Calculations on the homogeneous gas-phase conversion of PtCl2(CO)2 to Pt(N(CH3)2)Cl(CO)2 by ligand exchange with Al(N(CH3)2)3 releasing Al(N(CH3)2)2Cl with ωB97X-D3(BJ) yield a length of the first reactant's platinum–chlorine bond undergoing reaction of 2.28 Å, a Mayer bond order of the first reactant's reacting platinum–chlorine bond of 0.81, a q_Hirshfeld(Pt) in the first reactant of 0.33 e, a length of the reacting Al–N bond in the second reactant of 1.78 Å, an Al–N Mayer bond order in the second reactant (reacting bond) of 1.11 and a charge on the aluminum centre in the second reactant by Hirshfeld partitioning of 0.58 e.